First-principles data

[DFT (r2SCAN)] monoclinic Al₉Fe₃Sc₂ in C2/c: minimum iron–aluminum bond distance d_min = 2.42 Å, minimum scandium–aluminum bond distance d_min = 2.90 Å
[DFT (r2SCAN)] Ni3PtSi4 in Pmm2: calculated energy band gap = 0.00 eV
[r²SCAN+rVV10] monoclinic aluminum monoselenide in C2/m: ΔHf = -0.80 eV per atom
[DFT (r2SCAN)] hexagonal Pt₄EuB in P6/mmm: reflectance (λ = 450 nm) = 51 %, reflectance (λ = 550 nm) = 57 %, reflectance (λ = 633 nm) = 56 %, reflectance (λ = 650 nm) = 56 %
[r²SCAN+U shifted to the HSE06 gap] monoclinic CoSrF₄ in P2₁: direct absorption onset at α = 1 μm⁻¹ = 6.15 eV, calculated absorption onset relative to the band gap = 1.00 eV, direct absorption onset at α = 10 μm⁻¹ = 7.40 eV, 589 nm absorption coefficient due to k-conserving transitions = 0.00 per μm, maximum theoretical PV efficiency for a 0.5-micrometer-thick absorber (direct absorption only) = 0.0 %
[r²SCAN+rVV10] monoclinic Y₂Rb₃SbTe₆ in C2/m: electron effective mass = 1.40 m_0
[DFT (r2SCAN)] tetragonal Zn₂CaGe₂ in P4/nmm: volume-specific absorption cross-section σ_abs/V of a small sphere in H₂O (400–700 nm) = 10 μm²/μm³, volume-specific absorption cross-section σ_abs/V of a small sphere in H₂O (700–1350 nm) = 6.7 μm²/μm³
[r²SCAN+rVV10] Ba2PbSbAs in P21/m: n(Ba 5p) per atom summed over filled states = 6.0, occupied Ba 5p band center relative to the valence band maximum = -13.60 eV, n(Pb 6s) per atom summed over filled states = 1.7, occupied Pb 6s band center relative to the valence band maximum = -8.59 eV, n(Pb 6p) per atom summed over filled states = 2.6, n(Sb 5s) per atom summed over filled states = 1.7